1. chalcopyrite MgSiAs2 (I-42d), face: (1 0 2): a search for surface states (r2SCAN+rVV10) calculated combined extension of occupied and unoccupied surface states into the gap 0.56 eV, calculated extent of occupied surface states into the band gap 0.09 eV, calculated extension of empty surface states into the gap from the conduction band edge 0.47 eV